First-principles data

At the optB88-vdW//rev-vdW-DF2 level, N$_{2}$H$_{4}$/HfN(100) with mixed Hf/N termination (remark: the same calculation in rev-vdW-DF2 missed its lab check on binding energies; the program warned about an electronic state) shows a harmonic Gibbs free energy of adsorption at 10 Pa and 200 °C of -0.21 eV, a harmonic Gibbs free energy of adsorption at 10 Pa and 300 °C of 0.05 eV and a harmonic Gibbs free energy of adsorption at 10 Pa and 400 °C of 0.30 eV.